{"compound": "La2Ag4InGa3", "space_group": "P-4m2", "method": "r²SCAN", "mean atoms-in-molecules (AIM) charge on La [e]": 1.58, "mean atoms-in-molecules (AIM) charge on Ag [e]": -0.69, "mean atoms-in-molecules (AIM) charge on In [e]": 0.07, "mean atoms-in-molecules (AIM) charge on Ga [e]": -0.15}
{"compound": "BaSr2MgCl8", "space_group": "P2/m", "method": "r2SCAN+rVV10", "mean atoms-in-molecules (AIM) charge on Ba [e]": 1.63, "mean atoms-in-molecules (AIM) charge on Sr [e]": 1.64, "mean atoms-in-molecules (AIM) charge on Mg [e]": 1.75, "mean atoms-in-molecules (AIM) charge on Cl [e]": -0.83}
{"compound": "C3H2KN5O5", "space_group": "P21/c", "method": "r2SCAN+rVV10", "mean atoms-in-molecules (AIM) charge on K [e]": 0.89, "mean atoms-in-molecules (AIM) charge on C [e]": 1.28, "mean atoms-in-molecules (AIM) charge on O [e]": -0.66, "mean atoms-in-molecules (AIM) charge on N [e]": -0.49, "mean atoms-in-molecules (AIM) charge on H [e]": 0.50}
{"compound": "Na10Se4S", "space_group": "I4/m", "method": "r2SCAN+rVV10", "mean atoms-in-molecules (AIM) charge on Na [e]": 0.83, "mean atoms-in-molecules (AIM) charge on Se [e]": -1.65, "mean atoms-in-molecules (AIM) charge on S [e]": -1.67}